DFT results

Formula	System	Method	Remark	Coating-induced spin moment change of the ferromagnetic slab [μB per molecule]
clean cobalt (0001) surface	ordered monolayer of the phosphonic acid C4H11O3P (R-PO(OH)2 → RPO3H* + ½ H2, R = butyl), grafting density 3.17 molecules/nm², 1 per simulation cell	rev-vdW-DF2	not checked against measurements; uncertain by about 0.2 μB	0.0